DFT results

Within PBEsol, Nb2AlSb3 (P-4m2) is found to have an elastic constant C33 of 271.1 GPa, an elastic constant C44 of 80.14 GPa, a Drude plasma energy (mean over directions) of 1.903 eV, a Drude plasma energy (in the basal plane) of 1.941 eV, a Drude plasma energy (along c) of 1.823 eV and a resistivity times mean free path, ρλ (mean over directions) of 51.24 10⁻¹⁶ Ω m².
Within r2SCAN, Mg2ZnPb3Se3Te3 (P31m) (remark: without LO-TO splitting) is found to have a highest zone-center phonon of 242 cm⁻¹.
Within PBEsol, FeTaO4 (iron(III) tantalate) (I-4m2) (biaxial ε∥ = -1.2%, (001) plane) is found to have a highest zone-centre vibration of the computed cell of 958.2 cm⁻¹, an energy relative to the unstrained cell of 3.346 meV/atom and a mean in-plane stress, positive in tension of -3.654 GPa.
Within r2SCAN, CsYIn2Br6 (R3) is found to have a hole mass (harmonic mean over directions) of 1.034 m_e, an elastic constant C11 of 15.56 GPa, an elastic constant C12 of 15.68 GPa, an elastic constant C13 of 9.35 GPa, an elastic constant C33 of 9.75 GPa and an elastic constant C44 of 4.11 GPa.
RbAsCl3F (P1) was studied in PBEsol, where its elastic Debye temperature equals 100.2 K.
Within WC, Pt2Au (P-3m1) is found to have a density of states within about 0.2 eV of the Fermi level of 1.193 states/eV per atom and a mean Fermi velocity of 4.103 10⁵ m/s.
Zr4Ta4AgAu3 (I4mm) was studied in EAM (force field) (remark: doubtful: it relaxed to a cell whose proportions differ from the given one's by over 8%), where its volume equals 20 Å³ per atom.
Within mTASK, GeSi5 (P2/m) is found to have a calculated smallest direct gap of 1.418 eV.